{"compound": "α-quartz SiO2(10-10) with 7.6 vicinal silanols per nm²", "system": "band of the antisymmetric C-H stretch of CH3 bonded to Si (6 modes per cell) at the reacting site after the step O-H* + SiMe3(NMe2) → O-SiMe3* + HNMe2, 1.3 nm² cell", "method": "DFT (PBEsol)", "remark": "not checked against measurements; the product may have lower forms; rough, from few k-points", "absolute IR intensity A per cell (E ∥ surface, both directions summed) [km/mol]": 10}
{"compound": "clean Si(001)-2×1", "system": "band of the antisymmetric Si-C stretch of C bonded to four Si (the higher in wavenumber of 2 such; one mode per cell) at the reacting site after the step Si2H6(g) → Si2H5* + H* (at the two atoms of one dimer (bare Si and bare C)), 2.4 nm² cell", "method": "DFT (PBEsol)", "remark": "not checked against measurements; the product may have lower forms; less sure, as it couples to atoms that were held; rough, from few k-points", "absolute IR intensity A per cell (E ∥ surface, both directions summed) [km/mol]": 350}
{"compound": "β-Si3N4(0001) with NH2 and NH coverages of 6.0 and 6.0 nm⁻²", "system": "band of the Si-N stretch of NH2 bonded to Si (the higher in wavenumber of 2 such; 2 modes per cell) at the reacting site after the step N-H* + Hf(NEtMe)4 → N-Hf(NEtMe)3* + HNEtMe, supercell cross-section 1.5 nm²", "method": "DFT (PBEsol)", "remark": "not checked against measurements; the product may have lower forms", "infrared intensity I⊥ (per cell, field perpendicular to the surface plane) [km/mol]": 16}
{"compound": "amorphous InGaZnO4 surface carrying 6.9 × 10¹⁴ OH/cm²", "system": "band of the O-H stretch of hydrogen-bonded OH bonded to two Zn (one mode per cell) at the reacting site before the step O-H* + O-AlMe2* → (O)2AlMe* + CH4 (earlier: AlMe3 monomer binds at O-H and loses Me as CH4), supercell cross-section 1.2 nm²", "method": "r2SCAN+rVV10", "remark": "not checked against measurements; one small patch, and a learned potential made the glass; noisy force constants", "infrared intensity I⊥ (per cell, field perpendicular to the surface plane) [km/mol]": 24}